First-principles data

When wolframite-type NiMoO4 (5 GPa) is calculated with HSE06, the lattice parameter along the a axis is 4.557 Å, the unit cell dimension b is 5.629 Å, the cell parameter along the c axis is 4.820 Å, the ρ_calc is 5.874 g/cc, the mean distance to the closest neighbouring atom is 1.842 Å and the minimum distance from Mo to its nearest neighbors is 1.768 Å.